Simulation summary

r2SCAN+rVV10 predicts that CoCp2 adsorbed on amorphous HfO2 with 6.7 OH per nm² (coverage 0.84 per nm², intact) (remark: one small patch, and a learned potential made the glass) has a shortest nonbonded distance from adsorbate H to surface Hf of 3.14 Å, a largest change in Co-C bond length on adsorption of 0.066 Å and a largest change in C-C bond length on adsorption of 0.034 Å.